First-principles data

Within r2SCAN+rVV10 with independent particles and HSE06's gap, gamma′-GaSe in R-3m is found to have an electronic permittivity by independent particles of 7.14, a spread of the onset of absorption between polarisations of 1.34 eV, a limiting solar efficiency of a film 500 nm thick of 20.2 % and an absorption coefficient at 589 nm of 1.23 per μm. As measured, GaSe (phase not stated) has an electronic permittivity of 7 (single crystal, optical dielectric constant).